Calculations on the (021) face of orthorhombic intermetallic Cu₂Al [Cmcm] with r²SCAN yield a surface energy γ of 1.55 J/m².
With r2SCAN+rVV10, we obtain for cubic La₃KGeTe₃ [I4₁32] a calculated density of 5.43 g cm⁻³, a decomposition energy (negative if stable) of 28 meV per atom and a cohesive energy per atom of 4.74 eV atom⁻¹.
Calculations on BiCu6O8 [R-3] with r²SCAN yield a magnetization M of 0.00 μB/atom.
With derived from HSE06, and from the study of self-trapping (r2SCAN+rVV10, with the carrier's self-interaction removed), with any spin-orbit correction, we obtain for triclinic H₆O₁₃N₄ [P1] a calculated separation of the self-trapped hole level from the CBM (any SOC correction included in the gap) of 1.36 eV.
With r2SCAN+rVV10, we obtain for hexagonal Mg₃SiTe [P6₃mc] a calculated VBM–CBM gap of 0.92 eV.
With r²SCAN, we obtain for orthorhombic Zr₄CsSi₄Te₄ [Cmmm] a magnetization M of 0.00 μB/atom.
With r2SCANh, we obtain for Rb3GdMgHfO6 [P-6c2] (remark: the magnetic order is undecided) a magnetization M of 0.58 μB/atom.
Calculations on the (101) face of orthorhombic intermetallic NaBaPd [Pnma] with r²SCAN yield a surface energy γ of 0.43 J/m².
With LDA, we obtain for hexagonal platinum gallium germanide (Pt₄Ga₃Ge₄) [P6₃mc] a ΔHf of -0.48 eV atom⁻¹.
Calculations on rhombohedral TlOHF₂ [R3m] with r2SCAN+rVV10 yield a mean atomic volume of 13.2 Å^3/atom.
Calculations on orthorhombic lithium magnesium indium sulfide (LiMgInS₃) [Imm2] with HSE06 yield a calculated minimum direct band gap of 2.67 eV.
With r2SCAN+rVV10, we obtain for tetragonal TiGe₂O₆ [P4₂/mnm] a calculated VBM–CBM gap of 1.92 eV.
With r²SCAN, we obtain for the (100) face of triclinic La₃CaSb₄S₁₂ [P1] a surface energy γ of 0.40 J/m².
Calculations on tetragonal WNiSr₂O₆ with r²SCAN yield a bulk modulus of 155 GPa.
Calculations on the (110) face of tetragonal CdTl₂GeTe₄ [I-42m] with r2SCAN+rVV10 yield a surface energy γ of 0.31 J/m².
Calculations on the (100) face of tetragonal hafnium carbide (Hf₂C) [P4₂/mnm] with r²SCAN yield a surface energy γ of 2.23 J/m².